{"formula": "α-PtO2", "sg": "P-3m1", "case": "sheet, 1 layer", "xc": "PBE+D3(BJ)", "cleavage energy Ecl [J/m2]": 0.47}